First-principles data

[r²SCAN] W substituting for Al at the Σ5 (310)[001] symmetric tilt grain boundary in CsCl-type RhAl, most stable site, one solute atom per 0.84 nm²: minimum W-Rh distance from the solute = 2.69 Å, minimum W-Al distance from the solute = 2.82 Å, Hirshfeld-partitioned magnetic moment of solute W = 0.00 μ_B, V_Vor(W solute) = 15.7 Å³